Simulation summary

ordered AlP$_{0.5}$Sb$_{0.5}$ in R3m
functional: PET-OMAD-S (machine-learned potential)
shear modulus (Hill average): 30.27 GPa
Young's modulus (Hill average): 78.38 GPa
elastic constant C11: 104.4 GPa
elastic constant C12: 43.40 GPa
elastic constant C13: 37.84 GPa
elastic constant C33: 126.8 GPa

ordered Hg$_{0.5}$Mg$_{0.5}$S in R3m
functional: PET-OMAD-S (machine-learned potential)
shear modulus (Hill average): 15.28 GPa
Young's modulus (Hill average): 42.08 GPa
elastic constant C11: 84.01 GPa
elastic constant C12: 48.48 GPa
elastic constant C13: 41.17 GPa
elastic constant C33: 82.93 GPa